Within RPBE+D3, a sheet of Sb2S3 (C2/m) (2 layers) is found to have a valence band maximum below the vacuum level of 5.63 eV. The (001) surface of CaCl2-type CaBr2 (Pnnm) (10.8 Å film) was studied in PBE+D3(BJ) (remark: doubtful: it includes the strain energy of another functional's geometry), where its surface energy γ equals 0.49 J/m².